Calculated properties

[GW (G0W0@PBE)] ordered W₀.₂₅Mo₀.₇₅S₁.₂₅Se₀.₇₅ in Pm, #6: calculated min. direct gap = 1.530 eV
[PBE+D3(BJ)] W2Se3Te in Pmm2: calculated min. direct gap = 0.896 eV